First-principles data

| Crystal | Symmetry | System | Method | Nuclear quadrupole coupling constant (NQCC) of gallium-69 [MHz] | Atomic spin population (Voronoi partitioning) [electrons] |
|---|---|---|---|---|---|
| wurtzite GaN | P63mc | zinc-iron pair (ZnGa–FeGa), charge -1, spin 5/2, about Cs symmetry, nucleus: Ga with 4 N at 1.91 to 1.96 Å, 3.19 Å from the atom with the most spin, mean of 2 alike | DD-PBE0 on HSE06 geometries | -11.0 | 0.009 |